{"compound": "Sb2Se3", "system": "As substituting for Se (site 2 of 3) in a sheet, 16.7% As", "method": "GGA-PBEsol", "lattice constant a [Å]": 3.888, "lattice constant b [Å]": 10.10, "height between the outermost atoms [Å]": 6.026, "mean distance from the doped site to its 3 nearest neighbours [Å]": 2.689, "change in area per atom [%]": -0.788}